Computed values

Task: estimate the r2SCAN on r2SCAN+rVV10 geometries result for an O atom (bonded to H and C, and to Hf of the surface; donating an H bond to O) of intact adsorbed MeOH on fluorinated monoclinic HfO₂(001) surface with 7.6 bridging F atoms per nm² (surface coverage 0.95 nm⁻²) (remark: one of several forms of this termination; the surface is metastable, as it has a lower form).
Answer: Bader atomic charge q(O) in the electronic ground state -1.25 e, net Bader charge of the core-ionized oxygen atom, core-hole charge included -0.78 e and Bader electron gain ΔN of the adsorbate in response to core ionization (overestimates the transferred charge) 0.18

Q: What does r2SCAN+rVV10 give for wurtzite GaN with Yb on 4.17% of the cation sites (stress-free, one quasi-random Ga46Yb2N48 cell, single domain) (remark: not checked against measurements)?
A: The elastic constant C11 is 345 GPa, the elastic constant C12 is 136 GPa, the elastic constant C13 is 105 GPa, the elastic constant C33 is 372 GPa and the elastic constant C44 is 91 GPa.

Task: estimate the ωB97M-V without VV10//ωB97X-D3(BJ) result for gaseous RhH3 (name: rhodium trihydride) (remark: not checked against measurements).
Answer: mean static electronic polarisability 5.37 Å^3

Q: What does HISS give for Cd_Si in β-Si₃N₄ (μ_tot(q = 0) = 2 μB, μ_tot(q = -1) = 1 μB) (remark: the spin is unsure; such values missed their lab check)?
A: The emission FWHM at 0 K for electron capture in charge state 0 is 0.60 eV.

Task: estimate the r2SCAN + T-matrix and Boltzmann transport result for Y_In in ZnInGaO₄ (space group R3m, No. 160) (RTA, T = 300 K, defect concentration 1×10²⁰ cm⁻³, charge state 0, ordered model) (remark: this method missed its lab check; the real, disordered material conducts heat much less well).
Answer: 50% accumulation frequency of the lattice thermal conductivity 1.7 THz and phonon mean-free-path threshold below which 50% of heat conduction occurs 180 nm

Q: What does DLPNO-CCSD(T)/CBS//B3LYP-D4 plus ωB97M-V/SMD solvation give for aqueous-phase Si–O bond scission by HF + H₃O⁺ in the SiO₂ model cluster SiF₃-OSiH₃ (extra explicit H2O: 3, etchant: 1 mol/L, preassociated, mechanism: associative) (remark: this method missed its lab check)?
A: The Gibbs energy change ΔG for forming the prereaction complex from the separated reactants at 25 °C is 27.8 kJ/mol, the G(TS1) − G(separated reactants) for Si–F bond formation with H transfer at 25 °C is 46.7 kJ/mol, the Gibbs free energy at 25 °C of adduct intermediate Int1 referenced to the infinitely separated reactants is 27.5 kJ/mol, the ΔG of TS2 vs. separated reactants (H transfer, 25 °C) is 41.8 kJ/mol, the ΔG(separated reactants → adduct Int2) at 25 °C is 32.7 kJ/mol and the free energy of the third transition state (Si-O bond breaking) with respect to the isolated reactants at 25 °C is 43.8 kJ/mol.

Q: What does r2SCAN with spin–orbit coupling + Boltzmann transport with a constant relaxation time give for BaAl₂ (space group Fd3̄m, No. 227) (at the r2SCAN equilibrium geometry) (remark: the same calculation in r2SCAN missed its lab check on Hall coefficients for a constant mean free path; the mean Hall coefficient's sign depends on the scattering that is assumed)?
A: The weak-field ordinary Hall coefficient at 295 K is -0.424 ×10⁻¹⁰ m³/C.

Q: What does rev-vdW-DF2 give for the transition state for diffusion of H into the Al-terminated Al3Ti(110) surface (1.4 H atoms/nm², between its most stable site on the surface and that up to 2.15 Å deep)?
A: The lower frequency of the two H modes orthogonal to the reaction coordinate in a rigid host is 1234 cm^-1 and the upper transverse-mode frequency of hydrogen in the rigid-lattice approximation is 1363 cm^-1.

Q: What does PBE0-D3(BJ) give for the gas-phase reaction InCl2(NMe2) → InCl(NMe2) + Cl (remark: not checked against measurements)?
A: The bond strength as the dissociation enthalpy at T = 298 K is 356.4 kJ/mol and the entropy of reaction, ΔS_rxn (T = 298 K, P = 1 bar) is 165 J/(mol K).

Task: estimate the HSE06 result for interstitial H in 2H-WS2 (space group P63/mmc) (2H polytype, at the measured lattice, charge 0, Cs symmetry, local vibrational mode: the 2nd highest of 4, a bend or wag of H across its bond to S).
Answer: harmonic vibrational frequency 681 cm^-1

Task: estimate the r2SCAN + Boltzmann transport result for NiSi(010) (MnP structure type) with a single O atom adsorbed per surface supercell (periodic surface cell of 114 Å²) (remark: this method missed its lab check on pure metals).
Answer: diffusivity of surface scattering, 1 - p (0 if perfectly specular) 0.716, ⟨Δρ·d⟩ per surface, average over current directions, thick film 15.52 μΩ cm nm, dρ/d(1/t) per surface in the thick-film limit, J ∥ [100] 11.88 μΩ cm nm, dρ/d(1/t) per surface in the thick-film limit, J ∥ [001] 19.15 μΩ cm nm, diffuse-scattering cross-section of a single defect 36.8 Å² and Δ(ρd) at 1 defect/nm², relative to the clean surface 7.97 μΩ cm nm

Q: What does r2SCAN give for Zn at the (11-21)[1-100] symmetric tilt grain boundary in hcp Ru (substituting on the most open Ru site, one solute atom per 0.84 nm²) (remark: this method missed its lab check)?
A: The dopant or impurity segregation energy, bulk Ru substitutional site as zero (negative if trapped) is -0.57 eV.

Q: What does PBEsol give for HfPdGa (space group P6̄2c, No. 190) (at the r2SCAN equilibrium geometry)?
A: The ballistic conductance per unit area across the (0001) plane is 0.320 ×10¹⁵ S/m², the ballistic conductance per unit area across the (101̄0) plane is 0.100 ×10¹⁵ S/m², the ballistic conductance per unit area across the (112̄0) plane is 0.104 ×10¹⁵ S/m² and the ballistic conductance per unit area across the (101̄1) plane is 0.227 ×10¹⁵ S/m².

Task: estimate the ωB97M-V//ωB97X-D3(BJ) result for the gas-phase dissociation H3PO4 → HOPO2OH + H (parent molecule: phosphoric acid) (remark: not checked against measurements).
Answer: bond dissociation energy D_0 4.83 eV

Q: What does transition-state theory on ωB97M-V//r2SCAN+rVV10 give for the reaction Ru(dmbd)(CO)3 → Ru(dmbd)(CO)2* + CO (Ru(dmbd)(CO)3 = tricarbonyl(2,3-dimethylbutadiene)ruthenium) at a full inhibitor layer of bis(dimethylamino)dimethylsilane (bound by SiMe2(NMe2)2 + H* → SiC4H12N* + C2H7N; 0.7 per nm²) on methylated amorphous SiO2 (a model of SiOCH), with 2.8 Si-CH3 and 1.4 OH per nm² (1.45 nm² cell, gas at 10 Pa) (remark: not checked against measurements; from a constrained structure, not a true saddle; one patch of a glass that a learned potential made; the constraint may raise the top; the slab may have a lower form; the true top may be higher; with estimated vibrations)?
A: The log10 of the surface reaction rate constant relative to the adsorbed state, k in s⁻¹, T = 250 °C is -12.9.

Q: What does ωB97M-V/SMD//B3LYP-D4 give for Si–N bond cleavage in the silicon nitride cluster model Si(NH₂)₃-N(SiH₃)₂ by F⁻ with NH₄⁺ in aqueous solution (extra explicit H2O: 3, etchant: 1 mol/L, preassociated, mechanism: associative) (remark: this method missed its lab check; probably overstates the barrier, as another protonated group would leave first; ωB97M-V's Si-N barriers are far below those from measured etch rates)?
A: The Gibbs free energy of activation ΔG‡ at 25 °C for the greatest climb from the reactants or any previously reached minimum is 69.9 kJ/mol and the common logarithm of the transition-state theory (TST) rate per bond per second with 1 molar pre-associated etchant at 25 °C is 0.6.

Task: estimate the harmonic transition-state theory on rev-vdW-DF2 result for the reaction ZnCl* + H* → Zn* + HCl* on Ni(111) (remark: this method missed its lab check on barriers; no saddle was found on the path).
Answer: base-10 logarithm of the per-site forward rate constant in s⁻¹ at 200 °C and unit coverages -2.2, base-10 logarithm of the per-site forward rate constant in s⁻¹ at 300 °C and unit coverages 0.9, base-10 logarithm of the per-site forward rate constant in s⁻¹ at 400 °C and unit coverages 3.1 and log10 of the site-normalized backward rate constant in s⁻¹ at unit coverages, 300 °C 12.2

Q: What does transition-state theory on r2SCAN+rVV10 give for H2 adsorbed on a full inhibitor layer of ethanol (bound by EtOH + OH* → C2H5O* + H2O; 4.1 per nm²) on a-TiO₂ slab with 4.1 surface OH per nm² (in-plane cell area 1.46 nm², pressure of the gas 10 Pa) (remark: this method missed its lab check on layers' densities and losses; one patch of a glass that a learned potential made)?
A: The log10 θ_eq of the intact molecule at 250 °C, neglecting reactions is -7.5.

Task: estimate the HISS result for a Si dangling bond (back-bonded to two Ge and one O) near the HfO₂/SiO₂/Si₀.₇₅Ge₀.₂₅(001) interface with Si₀.₇₅Ge₀.₂₅ strained to Si (0.4 Å into the Si0.75Ge0.25 from interface 4, the lower (001) face of Si0.75Ge0.25 against SiO2, total charge 0, reaction: Si-H + NH3 → Si-NH2 + H2) (remark: one path at one site in one model; the products have a lower arrangement; not checked against measurements).
Answer: final-state energy relative to the isolated neutral passivated site and gas-phase NH₃ 0.02 eV

Task: estimate the r2SCAN+rVV10 result for non-polar orthorhombic (Pbcn) Hf0.75Zr0.25O2 with uncompensated vacancies on 3.12% of the O sites (relaxed lattice parameters and positions (zero stress), one Hf₂₄Zr₈O₆₂ SQS, no configurational averaging) (remark: not checked against measurements).
Answer: min(a_pc, b_pc, c_pc) 4.964 Å, intermediate pseudocubic lattice parameter 5.164 Å and length of the longest pseudocubic cell edge 5.621 Å

Task: estimate the PBEsol ΔSCF on r2SCAN+rVV10 geometries result for a C atom (in C4H10Al; bonded to 2 H, C and Al; one of 2 alike) of reacted AlEt3 (split into C4H10Al (on Ge) and C2H5 (on Si)) on Si₀.₅Ge₀.₅(100)-(2×1):H with one H per dimer atom (surface coverage 0.82 nm⁻²) (remark: its lab check passed, but had no case like this; one random arrangement of the alloy; other products may be lower).
Answer: C 1s binding energy (referenced to the vacuum level of the adsorbate-free surface, calibrated to one measured line) 288.51 eV

Q: What does r2SCAN give for O-vacancy defect in a-In-Ga-Zn-O of metal composition In:Ga:Zn = 2:1:3 (atomic) (O-Ga1Zn2 sites, averaged) (remark: a learned potential made the glass; not checked against measurements)?
A: The ΔE_site relative to the average oxygen site (charge +2) is 0.32 eV.

Q: What does G0W0 from r2SCAN + r2SCAN relaxation energies give for As on O's site in α-quartz GeO2 (space group P3121) (remark: an unsure finite-size correction; the host's gap may be too narrow; not converged with the cell's size; not checked against measurements)?
A: The E(3+/1+) - E_VBM is 2.79 eV.

Task: estimate the ωB97M-V//ωB97X-D3(BJ) result for the gas-phase ion-pair formation e⁻ + SiH3(hmds) → SiH2(hmds)⁺ + H⁻ + e⁻ (hmds: bis(trimethylsilyl)amido) (remark: not checked against measurements).
Answer: E_th (thermochemical, 0 K) 9.03 eV

Q: What does r2SCAN-D4//ωB97X-D3(BJ) give for the gas-phase dissociative ionization e⁻ + Ni(CO)(PMe3) → Ni(PMe3) + CO⁺ + 2 e⁻ (remark: not checked against measurements; a ground state's spin is unsure)?
A: The E_th (thermochemical, 0 K) is 16.42 eV.

Task: estimate the ωB97M-V//ωB97X-D3(BJ) result for the gas-phase dissociative ionization e⁻ + AlCl(SMe) → AlCl + SMe⁺ + 2 e⁻ (remark: not checked against measurements).
Answer: E_th (thermochemical, 0 K) 10.79 eV

Q: What does PBEsol ΔSCF on r2SCAN+rVV10 geometries give for a C atom (bonded to H, 2 C and Co, and to Ti of the surface; C-C 1.43 Å, C-Co 2.16 Å, C-surface Ti 2.33 Å) of intact adsorbed CoCp2 on pristine C54 TiSi₂(001) (surface coverage 0.64 nm⁻²) (remark: not checked against measurements; the thin slab distorts; the surface is metastable, as it has a lower form; partly dissociated, with a bond stretched by over 18%)?
A: The XPS chemical shift of C 1s vs. C bonded to 4 H in CH₄(g) (adsorbate-free surface work function added) is -2.30 eV.

Task: estimate the PBEsol result for C at the Σ27 (115)[1-10] symmetric tilt grain boundary in fcc Cu (1.0 solute atoms per nm²) (remark: the same calculation in r2SCAN missed its lab check; may depend on the cell's size).
Answer: impurity segregation energy at its preferred segregation site, relative to its preferred site in bulk copper (negative if bound) -0.59 eV

Task: estimate the r2SCAN result for Cu_Ga in GaN (μ_tot(q = +1) = 3 μB, μ_tot(q = 0) = 2 μB) (remark: such energies were too low in their lab check).
Answer: E_em for electron capture at q = +1 (vertical, if radiative) 1.92 eV and optical ionization energy (vertical) for hole detrapping from charge +1 0.45 eV

Task: estimate the harmonic transition-state theory on r2SCAN+rVV10//rev-vdW-DF2 result for the reaction Mo(N(CH3)2)4* → Mo(N(CH3)2)3* + N(CH3)2* on Mo(321) (remark: the same calculation in rev-vdW-DF2 missed its lab check on barriers; no saddle, as the path falls straight to the products).
Answer: log10 of the forward rate constant in s⁻¹ at 200 °C 12.2, log10 of the forward rate constant in s⁻¹ at 300 °C 12.3, log10 of the forward rate constant in s⁻¹ at 400 °C 12.3, log10 of the site-normalized backward rate constant in s⁻¹ at unit coverages, 300 °C -9.4 and log10 of the reaction probability per gas-surface collision at 300 °C 0.0

Task: estimate the r2SCAN with HSE06 band edges result for Se_Ge in GeSi₃ (space group P4̄m2, No. 115) (alloy with ordered site occupancies) (remark: this method missed its lab check).
Answer: E(2+/1+) - E_VBM 0.35 eV and E_CBM - E(2+/1+) 0.57 eV

Q: What does ωB97M-V//ωB97X-D3(BJ) give for gaseous TaCl3(NEtMe) (name: trichloro(ethylmethylamido)tantalum) (remark: a ground state's spin is unsure; spin-contaminated)?
A: The ΔE for anion relaxation from the neutral equilibrium structure is -0.40 eV.